DFT results

1. m-zirconia, point defect Ni_Zr, spin magnetic moments of 1 and 2 μB in charge states +1 and 0, respectively: HISS (remark: the same atoms are lower as another defect; a lower electronic state was found; such values missed their lab check) vertical emission energy if radiative (electron capture at charge +1) 3.92 eV
2. wurtzite aluminum nitride in P63mc, point defect Al_i, spin magnetic moments of 1 and 0 μB in charge states +2 and +1, respectively: DD-r2SCAN (remark: one charge is never the lowest (negative U); such values missed their lab check) vertical emission energy if radiative (electron capture at charge +2) 1.20 eV, vertical photoionization energy (electron release from charge +1) 3.87 eV, vertical emission energy if radiative (hole capture at charge +1) 2.78 eV, vertical photoionization energy (hole release from charge +2) 5.45 eV